DFT results

| Formula | Space group | Theory | Minimum niobium–oxygen bond distance d_min [Å] | Minimum niobium–fluorine bond distance d_min [Å] | Minimum rubidium–fluorine bond distance d_min [Å] |
|---|---|---|---|---|---|
| F3NbO2Rb2 | Pnma | r²SCAN | 1.77 | 2.02 | 2.84 |